DFT results

[LAK on r2SCAN geometries] amorphous gallium-zinc oxide (5:1 Ga:Zn), Ga atom (bonded to 4 O; 2.94 Å from the defect) at interstitial H (charge -1; as H on metal; nearest metals Ga at 1.5 Å, Zn at 2.1 Å, Ga at 2.5 Å, Ga at 2.8 Å and Ga at 2.9 Å) (remark: such values missed their lab check; a learned potential made the glass; usually not the lowest form at this charge): ⁷¹Ga quadrupolar coupling constant C_Q = -15.1 MHz
[r2SCAN] amorphous In-Ga oxide (In:Ga = 1:5), Ga atom (bonded to 5 O at 1.87 to 2.11 Å), defect-free, quenched sample 5 (remark: such values missed their lab check; a learned potential made the glass; the sign means little, as η is near 1): ⁷¹Ga quadrupolar coupling constant C_Q = 14.1 MHz, η (EFG) = 0.95